Calculated properties

transition-state theory on rev-vdW-DF2//r²SCAN+rVV10 gives the reaction N-H* + SiMe2(nBu)(NMe2) → N-SiMe2(nBu)* + HNMe2 (SiMe2(nBu)(NMe2) = butyl(dimethylamino)dimethylsilane) on amorphous Si₃N₄ surface with 4.3 NH₂ nm⁻² and 4.3 NH nm⁻² (lateral cell area 2.33 nm², under 10 Pa of gas) (remark: this method missed its lab check on sticking probabilities; its edge-sharing tetrahedra may be unusually reactive; one patch of a glass that a learned potential made; the slab has a lower form) a log10 of the net turnover frequency in s⁻¹ at 150 °C, neglecting competing reactions of -11.5, a log10 of the net turnover frequency in s⁻¹ at 250 °C, neglecting competing reactions of -10.0, a log10 of the net turnover frequency in s⁻¹ at 350 °C, neglecting competing reactions of -9.0 and a log10 of the net turnover frequency in s⁻¹ at 450 °C, neglecting competing reactions of -8.3. transition-state theory on optB88-vdW//r²SCAN+rVV10 predicts that the reaction O-H* + HfCp(NMe2)3 → O-Hf(C5H5)(NMe2)2* + HNMe2 (HfCp(NMe2)3 = (cyclopentadienyl)tris(dimethylamido)hafnium) at a full inhibitor layer of hexafluoroacetylacetone (enol) (bound by Hhfac + OH* → C5HO2F6* + H2O; 2.5 per nm²) on amorphous HfO₂ with 6.7 OH per 100 Å² of surface (lateral cell area 1.19 nm², under 10 Pa of gas) (remark: not checked against measurements; from a constrained structure, not a true saddle; one patch of a glass that a learned potential made; the final products' energy is unknown; with estimated vibrations) has a log10 of the net turnover frequency in s⁻¹ at 150 °C, neglecting competing reactions of -53.2, a log10 of the net turnover frequency in s⁻¹ at 250 °C, neglecting competing reactions of -44.4 and a log10 of the net turnover frequency in s⁻¹ at 350 °C, neglecting competing reactions of -38.4. transition-state theory on rev-vdW-DF2//r²SCAN+rVV10 gives the reaction O-H* + Ru(C6H6)(chd) → O-Ru(C6H6)(chd·H)* (Ru(C6H6)(chd) = (benzene)(1,3-cyclohexadiene)ruthenium) at a full inhibitor layer of bis(dimethylamino)dimethylsilane (bound by SiMe2(NMe2)2 + H* → SiC4H12N* + C2H7N; 0.7 per nm²) on methylated amorphous SiO2 (a model of SiOCH), with 2.8 Si-CH3 and 1.4 OH per nm² (1.45 nm² cell, gas at 10 Pa) (remark: not checked against measurements; a spectator ligand has slipped on or left its metal; one patch of a glass that a learned potential made; the slab may have a lower form; with estimated vibrations) a log10 of the net turnover frequency in s⁻¹ at 150 °C, neglecting competing reactions of -22.0, a log10 of the net turnover frequency in s⁻¹ at 250 °C, neglecting competing reactions of -18.3 and a log10 of the net turnover frequency in s⁻¹ at 350 °C, neglecting competing reactions of -16.5. transition-state theory on optB88-vdW//r²SCAN+rVV10 gives the reaction Hf(OtBu)4 → Hf(OtBu)3* + OtBu* (Hf(OtBu)4 = tetrakis(tert-butoxo)hafnium) at a full inhibitor layer of ethanol (bound by EtOH → C2H5O* + ½ H2; 6.7 per nm²) on bare W(110) surface (lateral cell area 1.48 nm², under 10 Pa of gas) (remark: not checked against measurements; from a constrained structure, not a true saddle; the final products' energy is unknown; with estimated vibrations) a log10 of the net turnover frequency in s⁻¹ at 150 °C, neglecting competing reactions of -79.7, a log10 of the net turnover frequency in s⁻¹ at 250 °C, neglecting competing reactions of -65.9 and a log10 of the net turnover frequency in s⁻¹ at 350 °C, neglecting competing reactions of -56.5.